Within r²SCAN, ThAs2 (P4/nmm) is found to have a net spin moment of 0.0 Bohr magnetons per atom.

A (111) slab of Re2La2O (Fd-3m) was studied in r²SCAN, where its E_surf equals 1.2 J m⁻².

Within r²SCAN, CaNiSi (P4/nmm) is found to have a D_calc of 3.82 g/cc, an energy above the lowest-energy combination of other phases of 15 meV atom⁻¹, an E_coh of 4.38 eV atom⁻¹ and a DOS at EF of 0.64 per eV per atom.

Within r²SCAN+rVV10, SnK3BS5 (P21/m) is found to have a net spin moment of 0.0 Bohr magnetons per atom.

Within HSE06, BaSi2O5 (Pnma) is found to have a net spin moment of 0.0 Bohr magnetons per atom.

TiMnN2 (P-3m1) was studied in r²SCAN, where its ΔHf equals -1.2 eV atom⁻¹.

As2O3 (Pna21) was studied in r²SCAN, where its ΔHf equals -1.3 eV atom⁻¹. Experiment gives As2O3 (phase not stated) a formation enthalpy of -157 kcal/mol, or -1.362 eV/atom (298 K).

The (101) surface of MnPt (P4/mmm) was studied in r²SCAN, where its workfunction equals 4.9 eV.